[RPBE//r2SCAN+rVV10] α-AlF3(01-12) with an added AlF3 monomer, reaction Al(HCOO)* + F* + HCOOH(g) → Al(HCOO)2* + HF(g) at the added Al atom (originally bonded to 5 F), simulation cell with a 1.92 nm² cross-section parallel to the surface (remark: not checked against measurements; a state may be metastable): reaction energy of ligand uptake = -0.41 eV
[rev-vdW-DF2//r2SCAN+rVV10] a-Al2O3 with 7.2 F/nm², reaction AlCl* + F* + HCl(g) → AlCl2* + HF(g) at a top Al atom (originally bonded to 2 O and 2 F), simulation cell with a 1.11 nm² cross-section parallel to the surface (remark: not checked against measurements; a state may be metastable; one patch of a glass that a learned potential made; the surface is metastable, as it has a lower form): reaction energy of ligand uptake = 0.32 eV
[rev-vdW-DF2//r2SCAN+rVV10] fluorinated monoclinic HfO2(-111), with 18.3 F per nm², reaction Hf* + F* + SiCl4(g) → HfCl* + SiFCl3(g) at a top Hf atom (originally bonded to already come out onto the surface, 6.3 Å from its site, and has 6 F), in a rebuilt form of the surface, 1.31 nm² cell (remark: not checked against measurements; the surface has many rebuilt forms, and lower ones may exist; the surface is metastable, as it has a lower form): reaction energy of ligand uptake = -0.23 eV
[r2SCAN+rVV10] fluorinated (010)-oriented beta-phase Ga2O3, fluorine areal density 11.6×10¹⁴ cm⁻², reaction Ga* + F* + H2O(g) → Ga(OH)* + HF(g) at a top Ga atom (originally bonded to 3 F and 2 O), simulation cell with a 1.37 nm² cross-section parallel to the surface (remark: not checked against measurements; the surface is metastable, as it has a lower form): reaction energy of ligand uptake = -0.08 eV
[r2SCAN+rVV10] HfF4(100), reaction HfBr2* + F* + SiBr4(g) → HfBr3* + SiFBr3(g) at a top Hf atom (originally bonded to 6 F), 1.52 nm² cell (remark: not checked against measurements; a state may be metastable): reaction energy of ligand uptake = 0.11 eV
[r2SCAN+rVV10] pristine monoclinic ZrO2(-111), reaction Zr* + Hhfac(g) → Zr(hfac)* + H* (on O) at a top Zr atom (originally bonded to 6 O), simulation cell with a 1.33 nm² cross-section parallel to the surface (remark: not checked against measurements): reaction energy of ligand uptake = -3.04 eV
[ωB97M-V//r2SCAN+rVV10] (10-14) NiCl2, reaction NiI* + Cl* + HI(g) → NiI2* + HCl(g) at a top Ni atom (originally bonded to 5 Cl), simulation cell with a 1.44 nm² cross-section parallel to the surface (remark: not checked against measurements): reaction energy of ligand uptake = -0.07 eV
[rev-vdW-DF2//r2SCAN+rVV10] amorphous HfF4 (a-HfF4), reaction Hf(NH3)* + NH3(g) → Hf(NH3)2* at a top Hf atom (originally bonded to 6 F), simulation cell with a 1.39 nm² cross-section parallel to the surface (remark: not checked against measurements; one site of one small amorphous model): reaction energy of ligand uptake = -1.01 eV
[HSE06-D3(BJ)//r2SCAN+rVV10] (0001) LaF3, reaction LaI* + F* + HI(g) → LaI2* + HF(g) at a top La atom (originally bonded to 9 F), simulation cell with a 1.33 nm² cross-section parallel to the surface (remark: not checked against measurements): reaction energy of ligand uptake = -0.43 eV